| compound | symmetry | case | method | remark | result | measured |
|---|---|---|---|---|---|---|
| Zr4Hg | C2/m | - | r²SCAN | - | ⟨d⟩ from the Hg site to its 10 NNs 3.104 angstrom | - |
| Mo2Co | I4/mcm | - | HSE06 | - | cell volume per atom 14 Å³ per atom | - |
| B2 PdAl | Pm-3m | -1% uniaxial strain along [111] | r²SCAN+rVV10 | - | average DOS within approximately ±0.2 eV of the Fermi level 0.297 states/eV per atom; Fermi-surface average of vF 11.01 10⁵ m/s; E(ε) − E(0) 1.164 meV/atom; σ_uniaxial (tensile > 0) -2.712 GPa | - |
| In4GeO4 | Cmc21 | - | r²SCAN | - | computed electronic band gap 1.0 eV | - |
| MgCr5Te8 | F-43m | - | LDA | - | magnetic moment per atom 1.1 μB per atom | - |
| trigonal ordered Cs1.5Rb1.5Bi | #156 | - | HSE06 | - | cell volume per atom 56 Å³ per atom | - |
| CuMoO4-III | P-1 | - | HSE06 | not the ground state | enthalpy of formation -1.5 eV atom⁻¹ | formation enthalpy -226.6 kcal/mol |
| rhombohedral TaSrSb2 | #166 | - | revTPSS | - | computed electronic band gap 0.0 eV | - |
| tetragonal La3O4At | #123 | - | LC-ωPBE | - | computed electronic band gap 9.0 eV | - |
| HgCdSeTe | P3m1 | +2.4% uniaxial strain along [1-100] | SOGGA | - | E(ε) − E(0) 1.881 meV/atom; σ_uniaxial (tensile > 0) 0.909 GPa | - |
| monoclinic Ta2VScO8 | #3 | +3% biaxial strain in the (001) plane | LDA | - | average DOS within approximately ±0.4 eV of the Fermi level 0.318 states/eV per atom; electron spin polarization in an energy window around EF 99.97 %; maximum spin magnetic moment on a single atom 1.723 μ_B | - |
| tetragonal In5Cu | #123 | -1.5% biaxial strain in the (100) plane | vdW-DF3-opt1 | - | average DOS within approximately ±0.2 eV of the Fermi level 0.433 states/eV per atom; E(ε) − E(0) 3.067 meV/atom; ⟨σ∥⟩ (tension positive) -0.963 GPa | - |
| orthorhombic Ga2Ni2Sr | #70 | - | optB88-vdW | doubtful: it includes the strain energy of another functional's geometry | enthalpy of formation -0.5 eV atom⁻¹ | - |
| CdIn2SiO6 | R3 | - | r²SCAN | - | length of lattice vector a 5.412 angstrom; lattice parameter c 26.47 angstrom; D_calc 6.917 g/cm^3; average nearest-neighbor distance 1.911 angstrom | - |
| hexagonal BiLiSr | #187 | - | WC | - | computed electronic band gap 0.2 eV | - |
| monoclinic AuS | #14 | - | LDA | doubtful: it relaxed to a cell whose proportions differ from the given one's by over 8% | cell volume per atom 18 Å³ per atom | - |
| hexagonal Cu3Cr2Ge | #194 | - | r²SCAN | not the ground state | enthalpy of formation 0.1 eV atom⁻¹ | - |
| rhombohedral ZrBi2PbO6 | #146 | - | r²SCANh | - | computed Eg (direct) 3.482 eV | - |
| hexagonal NiSrO3 | #194 | - | r²SCAN+rVV10 | - | enthalpy of formation -2.0 eV atom⁻¹ | - |
| triclinic InCdAg3Au4 | #2 | P-1 order with 100% unlike pairs | PET-OMat-S (machine-learned potential) | - | Voigt–Reuss–Hill shear modulus 18.68 GPa; aggregate Young's modulus Y (VRH) 52.81 GPa; highest phonon frequency at q = 0 for the cell used in the calculation 144.8 cm-1; total-energy difference E − E(ordered Cm) -1.165 meV/atom; polycrystalline Poisson's ratio ν (Hill average) 0.413; longitudinal wave velocity of the polycrystalline aggregate 3.086 km/s | - |
| rhombohedral GaCo3Sc2 | #166 | - | MACE-MPA-0 (machine-learned potential) | without LO-TO splitting | highest optical phonon frequency at Γ 306 cm-1 | - |
| S | I4/mmm | at 1 GPa | LDA | - | lowest optical phonon frequency at Γ (imaginary shown as negative) 198.0 cm-1 | - |
| orthorhombic Al2CoPd6 | #69 | -1% biaxial strain in the (001) plane | PBEsol | - | cell volume per atom 14 Å³ per atom | - |
| hexagonal GaCrVC | #186 | - | PBEsol | - | enthalpy of formation -0.4 eV atom⁻¹ | - |